DFT results

Calculations on tantalum solute at the Σ11[11̄0](113) symmetrical tilt grain boundary in face-centered cubic rhodium (optimal segregation site, A = 0.84 nm² per solute atom) with r²SCAN yield a minimum Ta-Rh distance from the solute of 2.50 Å, a Bader charge of the Ta solute of 1.61 e and a V_Vor(Ta solute) of 14.2 Å3.